Calculated properties

clean Cu(111), reaction C2H5* + H2 → C2H6 + H* at a full inhibitor layer of iodoethane (bound by EtI → C2H5* + I*; 2.7 per nm²), 1.48 nm² cell
functional: RPBE//r2SCAN+rVV10
remark: r2SCAN+rVV10 missed its lab check on layers' densities and losses
activation barrier from the adsorbed state: 0.96 eV
ETS − E(separated reactants): 0.99 eV
largest on-path barrier, referenced to a local minimum along the path: 0.56 eV
reaction energy with the products still adsorbed, referenced to the separated reactants: -1.42 eV
reaction energy from the separated reactants to the separated products: -1.68 eV
by-product desorption energy: -0.25 eV

freestanding (011)-oriented ZrO2 thin film 8 cation layers thick, cut from the ferroelectric orthorhombic Pca2_1 phase, polar axis c, with 1 NH3 taken up on each face per 38 Å² cell
functional: r2SCAN+rVV10
remark: not checked against measurements; it may have no barrier to the lower form; only metastable
polar displacement at the film centre normalised to bulk, projected on the bulk polarisation direction: 63 %
magnitude of the in-plane cation–anion polar displacement at the film center: 0.193 Å
out-of-plane cation displacement relative to the anions at the slab centre (towards the positive face): 0.067 Å

amorphous Ga-Zn-O with Ga:Zn = 5:1, nearest metal to an H on metal at an O vacancy holding one H (charge -1; with two electrons trapped on metals)
functional: HSE06 ΔSCF on r2SCAN geometries
remark: not checked against measurements; a learned potential made the glass; without the cell's charged background, about 0.2 eV higher per unit of positive charge; most sites are probably less stable than at charge +1
avg. ΔBE(Ga 2p) (4 Ga sites, vs. mean Ga BE of the defect-free film): -0.55 eV
Ga 2p binding energy minus its mean value in the defect-free film (minimum over 4 Ga sites): -0.82 eV
Ga 2p core-level binding energy shift relative to the Ga average in the defect-free film (maximum over 4 sites where the atom is Ga): -0.34 eV

pristine RuAl (110) facet, C atom (bonded to H, 2 C and Ru; C-C 1.42 to 1.43 Å, C-Ru 2.22 Å; one of 3 alike) of intact adsorbed Ru(EtCp)2, coverage 1.00 per nm²
functional: r2SCAN ΔSCF on r2SCAN+rVV10 geometries
remark: not checked against measurements; partly dissociated, with a bond stretched by over 18%; at best metastable, as a reacted form is lower; a charge-transfer final state, so the main line may lie higher
shift in carbon 1s binding energy from that of carbon bonded to H, 2 C and Ru in gaseous bis(ethylcyclopentadienyl)ruthenium, 1.43, 1.43 and 2.18 Å from its non-hydrogen neighbors, once the adsorbate-free surface's work function is added: -0.26 eV
final-state (screening) part of the C 1s shift (relative to C bonded to H, 2 C and Ru in gaseous Ru(EtCp)2, 1.43, 1.43 and 2.18 Å from its heavy neighbours, after adding the adsorbate-free surface's work function): -2.11 eV